[r2SCAN] monoclinic ordered K0.5Na0.5H2N (Pm, no. 6), at 4.5 GPa: atomic volume = 9.9 Å^3/atom
[PBEsol] Ta4N (Pm-3m): atomic volume = 15.4 Å^3/atom
[GFN1-xTB (tight binding)] Bi4TeSe3 (R-3m), +1% biaxial strain in the (0001) plane (remark: doubtful: it relaxed to a cell whose proportions differ from the given one's by over 8%): atomic volume = 25.8 Å^3/atom
[MACE-MPA-0 (machine-learned potential)] tetragonal ordered Mg0.75Zn0.25S0.5Se0.5 (I4/mmm, no. 139), +2.25% uniaxial strain along [100]: atomic volume = 19.2 Å^3/atom